| Formula | Space group | Case | lab value | Functional | Remark | Result |
|---|---|---|---|---|---|---|
| Ni<sub>2</sub>InBi | P-6m2 | Ge on the Bi site (Ge<sub>Bi</sub>) (site 1 of 2), 1 in 9 | - | DFT (LDA) | - | electronic density of states near the Fermi level (within about 0.4 eV) 0.655 states/eV per atom |
| Ta<sub>5</sub>Rh | P4/mmm | Nb on the Ta site (Nb<sub>Ta</sub>) (site 2 of 3), 1 in 20 | - | r²SCAN+rVV10 | - | substitutional energy 0.1 eV |
| Ti<sub>5</sub>Cu<sub>2</sub>Al<sub>3</sub> | P-1 | - | - | rev-vdW-DF2 | - | electronic density of states near the Fermi level (within about 0.4 eV) 0.921 states/eV per atom |
| SrSn<sub>2</sub>Ge<sub>2</sub> | - | thin (11-20)-oriented layer, about 10 Å thick (on the ordered crystal's own axes), with In for the outermost Sn | - | DFT-r2SCAN | - | workfunction 3.6 eV |
| ZrNb<sub>2</sub>VN<sub>4</sub> | Imm2 | (100) face, 4.5 Å film | - | r²SCAN+SOC | - | electronic density of states near the Fermi level (within about 0.2 eV) 0.736 states/eV per atom |
| Sr<sub>2</sub>Ga<sub>2</sub>Ge | C2/m | - | - | DFT-HSE06 | - | electronic density of states near the Fermi level (within about 0.2 eV) 0.246 states/eV per atom |
| Hf2V2C3 | C2/m | - | - | r²SCAN+SOC | - | electronic density of states near the Fermi level (within about 0.4 eV) 0.392 states/eV per atom |
| Ir<sub>3</sub>PtGa<sub>4</sub> | P4/mmm | - | - | DFT-PBEsol | - | C<sub>33</sub> 274.8 GPa; C<sub>44</sub> 42.26 GPa; Poisson's ratio (Voigt–Reuss–Hill average) 0.380; longitudinal wave velocity of the polycrystalline aggregate 4.446 km s⁻¹; polycrystalline shear wave velocity 1.958 km s⁻¹; Θ<sub>D</sub> (elastic) 272.9 K |
| VMnGa | I4mm | - | - | DFT-r2SCAN | - | electronic density of states near the Fermi level (within about 0.2 eV) 0.960 states/eV per atom; average Fermi velocity 2.383 10⁵ m/s; Hill-averaged shear modulus G<sub>H</sub> 100.1 GPa; isotropic Young's modulus in the Voigt–Reuss–Hill (VRH) scheme 257.0 GPa; C<sub>11</sub> 324.0 GPa; C<sub>12</sub> 149.5 GPa |
| HfSSe | Cm | freestanding sheet, 2 layers | - | vdW-DF3-opt2 | - | EA 5.3 eV |
| TaNiB | Cmcm | (001) surface, 6.1 Å film | - | DFT-PBEsol | - | workfunction 4.5 eV |
| zinc blende CdSe | - | Ga on the Cd site (Ga<sub>Cd</sub>), 1 in 16 | undoped CdSe (sphalerite, F-43m): band gap 1.7 eV (300 K, direct) | DFT-PBEsol | - | theoretical largest gap near E<sub>F</sub> 0.392 eV; theoretical gap between the highest occupied and lowest unoccupied levels 0.000 eV |
| MgYScAl | F-43m | neutral Al-on-Y antisite defect (Al<sub>Y</sub>), 32-atom cell | - | DFT-r2SCAN | - | electronic density of states near the Fermi level (within about 0.4 eV) 0.633 states/eV per atom |
| CaZr<sub>4</sub>Zn<sub>5</sub> | P4/mmm | (110) face, 7.1 Å film | - | DFT-r2SCAN | - | workfunction 3.9 eV |
| NbAu | Cmme | (100) face, 7.2 Å film | - | HSEsol+SOC | doubtful: it includes the strain energy of another functional's geometry | specific surface energy 2.1 J m⁻² |
| K3InCl6 | R-3 | neutral Cu interstitial, 30-atom cell | - | r²SCAN+rVV10 | - | net magnetic moment of the simulation cell (spin only) 1 Bohr magnetons; maximum site-projected spin moment 0.293 Bohr magnetons |